trigonal CGeSi₆(11-20) surface (P3m1), 5.5 Å thick film / DFT-PBEsol (remark: doubtful: it includes the strain energy of another functional's geometry) / surface energy 0.95 J m-2
rhombohedral TiCuO₂(11-20) surface (R-3m), 5.8 Å thick film / DFT-PBE / surface energy 1.03 J m-2
rhombohedral MgLiH₃(11-20) surface (R3c), 9.9 Å thick film / DFT-PBE / surface energy 0.59 J m-2
monoclinic SnGe₂O₆(001) surface (C2/c), 8.0 Å thick film / SevenNet-0 (machine-learned potential) / surface energy 1.30 J m-2
orthorhombic FeCo(100) surface (Cmmm), 6.9 Å thick film / DFT-PBEsol / surface energy 2.89 J m-2
rhombohedral InCdScO₄(11-20) surface (R3m), 3.5 Å thick film / MACE-MPA-0 (machine-learned potential) / surface energy 0.72 J m-2
tetragonal Ga₃As₂P(100) surface (I-4m2), 4.0 Å thick film / DFT (LDA) (remark: doubtful: it includes the strain energy of another functional's geometry) / surface energy 0.70 J m-2
CuAsN2 (I-42d), (110) surface, 9.6 Å film / SCAN (remark: doubtful: it includes the strain energy of another functional's geometry) / surface energy 0.94 J m-2
orthorhombic ZnMnCdTe₃(010) surface (Imm2), 6.6 Å thick film / PET-OMat-S (machine-learned potential) / surface energy 0.27 J m-2
tetragonal SnNi₂Sc₂(100) surface (P4/mbm), 10.5 Å thick film / DFT-r2SCAN (remark: doubtful: it includes the strain energy of another functional's geometry) / surface energy 1.53 J m-2
Zn2AsBr (R3m), (11-20) surface, 4.0 Å film / WC (remark: doubtful: it includes the strain energy of another functional's geometry) / surface energy 0.29 J m-2
monoclinic Te₅Se(100) surface (P2), 17.4 Å thick film / PBE+D3 / surface energy 0.60 J m-2
cubic ZrCs₂I₆(111) surface, 20.0 Å thick film / DFT-r2SCAN / surface energy 0.06 J m-2
orthorhombic Pb₇La₃(100) surface (Cmmm), 9.5 Å thick film / DFT-PBEsol / surface energy 0.76 J m-2
tetragonal PdFeZrSi₂(100) surface (I-4m2), 7.7 Å thick film / DFT-PBE (remark: doubtful) / surface energy 2.04 J m-2
rhombohedral AlCd(10-10) surface (R-3m), 4.3 Å thick film / PBEsol+D3(BJ) (remark: doubtful: it includes the strain energy of another functional's geometry) / surface energy 1.13 J m-2
cubic PdZnMg₂(110) surface (Fm-3m), 11.4 Å thick film / rev-vdW-DF2 (remark: doubtful: it includes the strain energy of another functional's geometry) / surface energy 1.01 J m-2
L11 PtCo (R-3m), (11-20) surface, 4.1 Å film / MACE-MPA-0 (machine-learned potential) / surface energy 2.09 J m-2
monoclinic Cd₃MgS₄(010) surface (P2₁/m), 7.6 Å thick film / DFT-PBEsol / surface energy 0.72 J m-2
tetragonal InGa₂AsSb₂(100) surface (I-4m2), 8.3 Å thick film / MACE-MPA-0 (machine-learned potential) / surface energy 0.24 J m-2
cubic HgTe(110) surface (F-43m), 11.5 Å thick film / DFT-r2SCAN / surface energy 0.16 J m-2
monoclinic ScLiTe₄(001) surface (P2₁/c), 10.4 Å thick film / PET-OMAD-S (machine-learned potential) / surface energy 0.31 J m-2
rhombohedral YNaS₂(11-20) surface (R-3m), 5.9 Å thick film / DFT-PBEsol / surface energy 1.00 J m-2
cubic AlMn₃(110) surface (Fm-3m), 4.0 Å thick film / MACE-MPA-0 (machine-learned potential) (remark: not the ground state) / surface energy 1.88 J m-2